Simulation summary

Formula	Symmetry	Case	Method	Remark	Result
Re	P63/mmc	Mn migration by the vacancy mechanism, on Re's site, paired with a vacancy of Re	optB86b-vdW on r2SCAN geometries	the same calculation in r2SCAN missed its lab check on differences between solutes	activation energy of diffusion with equilibrium vacancies 4.84 eV; activation energy of diffusion at a fixed vacancy concentration 1.50 eV
hexagonal titanium silicon carbide	No. 194	Rh diffusion by exchange with a vacancy, substitutional on the Si site, paired with V_Si	PBEsol on r2SCAN geometries	the same calculation in r2SCAN missed its lab check; a lower path may be missing; diffusion in real samples may be far faster	activation energy of diffusion with equilibrium vacancies (against bulk Si) 3.25 eV